Calculated properties

With r²SCAN, we obtain for tellurium incorporated on the zinc sublattice (TeZn) (6-fold site) in TiZn$_{2}$O$_{4}$ (space group P4$_{3}$22, No. 95) (1 of 8 replaced) a total magnetization of the cell of 2 μB and a max. atomic spin moment m$_{s}$ of 0.673 μB.